Computed values

Pb replacing Si (Pb_Si) (site 3 of 3) in Sr₂Pd₃ZnSi₄ [#21] (1 in 12) was studied in HSE06, where its density of states within about 0.4 eV of the Fermi energy equals 0.320 states/eV per atom.